Computed values

We ran r²SCAN on Ag2SeS4 (P1) and found that its calculated least direct gap is 1.62 eV.
We ran r²SCAN+rVV10 on ZnAlPO (P4/nmm) and found that its calculated least direct gap is 0.81 eV.
When V2WO8 (Cm) is calculated with HSE06, the calculated least direct gap is 3.01 eV.
When tetragonal TlInSe2 (I4/mcm) is calculated with HSE06, the calculated least direct gap is 1.10 eV. When TlInSe2 (I4/mcm) is measured, the smallest direct gap is 1.36 eV (TlSe type, single crystal, forbidden direct transition, extrapolated to zero pressure, optical absorption).
When Y4InN5 (R3m) is calculated with HSE06, the calculated least direct gap is 2.26 eV.
When ZnNiO2 (I41/amd) is calculated with HSE06, the calculated least direct gap is 3.43 eV, the density is 6.87 g/cm³ and the energy above competing phases is 70 meV/atom.
We ran HSE06+D3 on (CH4ON2)2(As4O6) (P42/nmc) and found that its calculated least direct gap is 5.18 eV, its density is 2.17 g/cm³ and its energy above competing phases is 84 meV/atom.
When W3Se6S4 (C2) is calculated with HSE06, the calculated least direct gap is 2.14 eV.
We ran HSE06 on Zn2V3O8 (P43212) and found that its calculated least direct gap is 2.80 eV, its density is 4.73 g/cm³ and its energy above competing phases is 15 meV/atom.
When VO (Cmcm) is calculated with HSE06, the calculated least direct gap is 3.27 eV, the density is 5.64 g/cm³ and the energy above competing phases is 16 meV/atom. Experimentally, VO (Fm-3m) has a density of 5.5 g/cm³.
When Al2IrO6 (P-31m) is calculated with HSE06, the calculated least direct gap is 1.64 eV.
When ZnFe2S4 (Pc) is calculated with HSE06, the calculated least direct gap is 2.24 eV.